DFT results

When Pt6Rh5V (Immm) is calculated with DFT-r2SCAN, the vanadium site moment is -0.49 Bohr magnetons. We ran DFT-r2SCAN on bytízite (Cu3SbSe3) and found that its electron effective mass along the b axis is 0.45 m_e, its me* along c is 0.67 m_e and its electron effective mass along a is 1.5 m_e. When Al5Zn2Ba (Immm) is calculated with DFT-r2SCAN, the stiffness coefficient c11 is 83.0 GPa, the stiffness coefficient c12 is 40.8 GPa, the stiffness coefficient c13 is 41.4 GPa, the stiffness coefficient c22 is 163 GPa, the stiffness coefficient c23 is 21.7 GPa and the stiffness coefficient c33 is 124 GPa. We ran DFT-r2SCAN on InCu2Si (P21/m) and found that its unscreened free-carrier plasma energy ħω_p is 6.45 eV, its smallest principal value of unscreened ħω_p is 6.02 eV, its lowest plasmon frequency is 14.02 eV, its LSPR quality factor −ε′/ε″ (λ = 633 nm) is 0.48, its total solar absorptance of an opaque surface is 29 % and its VLT (10 nm film) is 16 %.